DFT results

| formula | space group | theory | result |
|---|---|---|---|
| Ca<sub>3</sub>Cu<sub>2</sub>Ga<sub>9</sub> intermetallic | Immm | r2SCAN | second-order elastic constant C<sub>66</sub> 63.4 GPa |
| Ta5Mo4Co | P4/mmm | r2SCAN | second-order elastic constant C<sub>44</sub> 50.0 GPa |
| In<sub>5</sub>S<sub>8</sub> (indium sulfide) | F-43m | r2SCAN | second-order elastic constant C<sub>44</sub> 15.6 GPa |
| Mo<sub>2</sub>MnB<sub>2</sub> (molybdenum manganese boride) | Immm | r2SCAN | second-order elastic constant C<sub>44</sub> 94.4 GPa |